{"formula": "FeMn₂CrSc₂", "sg": "C2/m", "xc": "GGA-PBEsol", "remark": "doubtful", "magnetic moment [μ_B/atom]": 0.28}
{"formula": "CdZnS2", "sg": "P-4m2", "xc": "r²SCAN", "cell volume per atom [Å³/atom]": 22.3}
{"formula": "In₂Pd₄Mg₃", "sg": "P3̄m1", "xc": "LDA", "cell volume per atom [Å³/atom]": 16.1}
{"formula": "Hg₃BeS₄", "sg": "I4̄2m", "case": "+0.5% (001) biaxial strain", "xc": "r²SCAN+D3(BJ)-ATM", "cell volume per atom [Å³/atom]": 22.2}
{"formula": "Ti5Cu", "sg": "Cmmm", "xc": "HSE", "density of electronic states g(E) within roughly 0.2 eV on either side of the Fermi level [states/eV per atom]": 0.780}
{"formula": "GaNiTi₂", "sg": "P4/mmm", "case": "fixed Sc₂NiGa cell", "xc": "r²SCAN", "⟨ρλ⟩ (orientational average) [10⁻¹⁶ Ω m²]": 13.77, "ab-plane ρ × λ [10⁻¹⁶ Ω m²]": 11.79, "c-axis resistivity–mean free path product [10⁻¹⁶ Ω m²]": 20.69}
{"formula": "B1 cadmium oxide", "case": "uniaxially strained by -1.6% along [001]", "experiment": "unstrained CdO (Fm-3m): optical gap = 2.1 eV (mostly optical values, may exceed electronic gap)", "xc": "LDA", "theoretical bandgap [eV]": 0.00}
{"formula": "InAsS", "sg": "P2₁/m", "case": "uniaxially strained by +0.8% along [100]", "xc": "HSE", "theoretical bandgap [eV]": 0.00}